Calculations on monoclinic Hg2S5Zn3 [C2, No. 5] with DD-RSH-CAM with spin-orbit coupling yield a calculated Eg of 2.37 eV.
With PBEsol, we obtain for hexagonal BHf5Ir3 [P63/mcm, No. 193] a crystal density of 16.20 g cm⁻³, an energy relative to competing phases of 138 meV/atom and a density of states at the Fermi level of 0.95 per eV per atom.